Calculated properties

[r2SCAN] titanium nitride (Ti7N9) [P4/mmm]: elastic shear modulus = 125 GPa, Young's modulus (Y) = 318 GPa